r2SCAN run on rhombohedral Sc4PtAg2In in R-3m finished: unscreened plasma energy of the conduction electrons = 3.91 eV, lowest of the three principal unscreened plasma energies = 3.41 eV, lowest-energy plasmon = 12.63 eV, solar-weighted absorptance of an optically thick sample = 46 %, daylight transmittance of a 10 nm film = 37 %, spectral extent of optical hyperbolicity = 0.00 eV
r2SCAN run on orthorhombic Ni5Ga3Si2 in Cmcm finished: unscreened plasma energy of the conduction electrons = 4.71 eV, lowest of the three principal unscreened plasma energies = 3.45 eV, lowest-energy plasmon = 17.86 eV, −ε_1/ε_2 at 633 nm = 0.03, solar-weighted absorptance of an optically thick sample = 43 %, daylight transmittance of a 10 nm film = 34 %
r2SCAN run on BaRhCuSb2 in P4/nmm finished: unscreened plasma energy of the conduction electrons = 3.92 eV, lowest of the three principal unscreened plasma energies = 1.43 eV, lowest-energy plasmon = 12.47 eV, −ε_1/ε_2 at 633 nm = 0.22, solar-weighted absorptance of an optically thick sample = 44 %, daylight transmittance of a 10 nm film = 41 %
r2SCAN run on tetragonal Y2Pd4ZnSn3 in P-4m2 finished: unscreened plasma energy of the conduction electrons = 4.45 eV, lowest of the three principal unscreened plasma energies = 3.25 eV, lowest-energy plasmon = 12.93 eV, −ε_1/ε_2 at 633 nm = 0.58, solar-weighted absorptance of an optically thick sample = 38 %, daylight transmittance of a 10 nm film = 44 %